First-principles data

compound & symmetry & case & functional & ⁶⁹Ga quadrupole coupling constant [MHz] & Voronoi spin population of the atom [electrons] \\
\hline
wurtzite gallium nitride & P6$_{3}$mc & iron on the gallium site next to scandium on the gallium site, charge 0, spin 5/2, about C1 symmetry, nucleus: Ga with 4 N at 1.93 to 1.96 Å, 3.21 Å from the atom with the most spin & DD-PBE0 on HSE06 geometries & -4.28 & 0.012 \\